Simulation summary

fluorine-terminated m-HfO$_{2}$(-111) with a F surface density of 18.3 nm⁻², ligand transfer F* + GeCl4 → Cl* + GeFCl3, which hands Cl to a top Hf atom (originally bonded to 5 F and 3 O), cell area 1.31 nm² by r²SCAN+rVV10 (remark: the starting site has a lower form; the surface is metastable, as it has a lower form) → Bader charge on the reacting Hf atom in the transition state 2.80 e, Bader charge on the reacting F atom in the transition state -0.74 e, Bader charge on the reacting Ge atom in the transition state 2.09 e, Bader charge on the reacting Cl atom in the transition state -0.60 e